Calculated properties

InGaNAs (P3m1) was studied in DFT-PBEsol, where its ΔEf equals 0.0 eV atom⁻¹.
Within r2SCAN+SOC, HfV3Ga2C2 (P3m1) is found to have a ΔEf of -0.6 eV atom⁻¹.
BaSrCa2Ge2 (Pmn2_1) was studied in SevenNet-l3i5+D3(BJ) (machine-learned potential), where its ΔEf equals -0.7 eV atom⁻¹.
Li5AgSb2O8 (P-4) was studied in MACE-MPA-0 (machine-learned potential), where its ΔEf equals -1.6 eV atom⁻¹.
Within DFT-PBEsol, Ta2NbHfN4 (Pmm2) is found to have a ΔEf of -1.4 eV atom⁻¹.
Sc4TiVCo6 (C2/m) was studied in r2SCAN+rVV10 (remark: doubtful), where its ΔEf equals -0.3 eV atom⁻¹.
Within DFT-PBEsol, V3TiRh2 (P4mm) is found to have a ΔEf of -0.3 eV atom⁻¹.
Within DFT-PBEsol, Ba3Sr3O2S4 (Cm) is found to have a ΔEf of -2.3 eV atom⁻¹.